Calculated properties

According to r2SCAN+rVV10, Ba5Ag6C32 (P-3m1) has a net magnetic moment of 0.00 μB per atom.
According to r²SCAN, Tl2Th2O5 (C2/m) has a net magnetic moment of 0.00 μB per atom.
According to r²SCAN, Ti2Ge3Si (C2221) has a net magnetic moment of 0.00 μB per atom.
According to r²SCAN, La3CuSiTe7 (P63) has a net magnetic moment of 0.00 μB per atom.